Calculated properties

We ran r²SCAN on Hf4Ni2Ga5 (P2/m) and found that its closest Ni–Ni contact distance is 2.46 Å, its minimum Ni–Ga interatomic distance is 2.52 Å, its minimum Hf–Ni interatomic distance is 2.60 Å and its closest Ga–Ga contact distance is 2.64 Å.
We ran r²SCAN on Ca2Fe2As2N (C2/m) and found that its bulk/shear modulus ratio is 1.76, its vl is 5.08 km/s, its shear-wave speed cs is 2.89 km/s, its average elastic wave velocity vm is 3.21 km/s, its Debye temperature θD is 367 K and its amorphous limit of the lattice thermal conductivity is 0.89 W/m·K.